TiMoSi in Fmmm was studied in r2SCAN+SOC, where its enthalpy of formation equals -0.6 eV per atom. Within LDA, HfPtS6Sn in P3m1 (remark: doubtful: it includes the strain energy of another functional's geometry) is found to have an enthalpy of formation of -0.9 eV per atom. Within r²SCAN, C2NbTa2V in Pm is found to have an enthalpy of formation of -0.6 eV per atom. LaNaS2 in R-3m was studied in r²SCAN, where its enthalpy of formation equals -2.2 eV per atom. Within PET-OMat-S (machine-learned potential), Ge2SiTi3Zr3 in P-62m is found to have an enthalpy of formation of -0.8 eV per atom. Within BLYP, TaIrSi in F-43m is found to have an enthalpy of formation of -0.7 eV per atom. Co2CuNb in P4/mmm was studied in r²SCAN, where its enthalpy of formation equals 0.0 eV per atom. Cd4SnTe5 in R-3m was studied in r²SCAN, where its enthalpy of formation equals -0.4 eV per atom. Within LDA, Al7As5P2 in R3m (remark: doubtful: it includes the strain energy of another functional's geometry) is found to have an enthalpy of formation of -0.5 eV per atom. Al4As4GaSb in I-4m2 was studied in PET-MAD-S 1.6 (machine-learned potential), where its enthalpy of formation equals -0.5 eV per atom. Within HSE, Pb5SnTe6 in C2/m (remark: doubtful: it includes the strain energy of another functional's geometry) is found to have an enthalpy of formation of -0.4 eV per atom. SeTa2Te3 in P-3m1 was studied in optB86b-vdW (remark: doubtful: it includes the strain energy of another functional's geometry), where its enthalpy of formation equals -0.4 eV per atom.